Computed values

| Compound | Symmetry | Case | Functional | Energy relative to the unstrained cell [meV/atom] | Shear stress [GPa] |
|---|---|---|---|---|---|
| AlGaNP | Pm | +1.5% shear strain between [001] and [100] | PET-OMat-S (machine-learned potential) | 0.588 | 0.769 |